DFT results

## individual Ru atom on the (111) surface of Ni
RPBE results
closest Ni separation at the diffusion saddle point (lowest-barrier hop): 2.30 Å
elevation above the unadsorbed surface's outermost atom at the activated state of the easiest hop: 1.80 Å
q_Bader(TS), lowest-barrier hop: 0.05 e
Hirshfeld spin moment (absolute value) of the diffusing adatom at the top of the lowest hopping barrier: 2.42 μ_B

## single Cu adatom on the Cu_0.75Ni_0.25 surface alloy on Cu(100) (alloyed in the top layer only)
r2SCAN+rVV10 results
remark: the added element's arrangement is assumed
shortest adatom–Ni bond length at the global-minimum site: 2.34 Å
adsorption height at the most stable site, measured from the clean surface's topmost atom: 1.53 Å
net atomic charge from Bader analysis at the most stable site: -0.01 e
absolute value of the Hirshfeld-projected spin moment on the adatom, most stable site: 0.00 μ_B